Simulation summary

At the r²SCAN+rVV10 level, RuBrCl2 (Ama2) shows a mean Bader effective charge QB of Ru of 1.03 e, a mean Bader effective charge QB of Br of -0.24 e and a mean Bader effective charge QB of Cl of -0.40 e.

At the r²SCAN shifted to the HSE06 gap level, Cu2HfS3 (C2/m) shows a calculated absorption onset energy minus bandgap of 0.44 eV, a photon energy hν at the 10 per micron onset of direct absorption of 2.63 eV, an optical absorption coefficient for vertical transitions at a wavelength of 589 nm of 2.7 per μm and an ideal solar cell efficiency for a 0.5 μm thick absorber with direct absorption only of 18.5 %.

At the r²SCAN+U level, Cu6CrO8 (Fm-3m) shows a minimum Cu–O interatomic distance of 1.91 Å and a minimum Cr–O interatomic distance of 2.11 Å.

According to r²SCAN+rVV10 shifted to the HSE06 gap, Mg3Sb2 (R-3c) has a long-wavelength refractive index of 3.23, an optical dielectric constant of 10.4, a refractive index at 589 nm of 4.08, a double refraction at long wavelengths of 0.011, a Δn(589 nm) of 0.217 and a photon energy hν at the 1 per micron onset of direct absorption of 1.98 eV.

At the r2SCAN level, Ba2AgInO4 (P4/mmm) shows a minimum Ag–O interatomic distance of 2.02 Å, a minimum In–O interatomic distance of 2.08 Å and a minimum Ba–O interatomic distance of 2.81 Å.

At the r2SCAN level, La2MgAg4Al3 (P-4m2) shows a 3p orbital population per Al atom (occupied states) of 2.6 and a mean energy of the filled aluminum 3p states measured from the Fermi level of -2.09 eV.

At the r2SCAN level, MoMnRhGe (F-43m) shows a mean Bader effective charge QB of Mo of 0.27 e, a mean Bader effective charge QB of Mn of 0.58 e, a mean Bader effective charge QB of Rh of -0.78 e and a mean Bader effective charge QB of Ge of -0.08 e.

At the r²SCAN+rVV10 level, C5H6F6O2 (P1) shows a formation energy of -1.0 eV per atom.